[HSE06 hybrid DFT] bismuth tantalate (Pnna), point defect Taᵢ: transition level above valence band (+5/+1) = 3.06 eV, transition level below conduction band (+5/+1) = 1.39 eV
[r2SCAN+rVV10 with HSE06 band edges] GeAsS (Pnna), point defect V_Ge, site 4c at 0.25 0 0.24 (remark: further charges may be stable): transition level above valence band (+2/0) = 0.49 eV, transition level below conduction band (+2/0) = 2.09 eV, transition level above valence band (0/-1) = 0.78 eV, transition level below conduction band (0/-1) = 1.81 eV, transition level above valence band (-1/-2) = 1.83 eV, transition level below conduction band (-1/-2) = 0.76 eV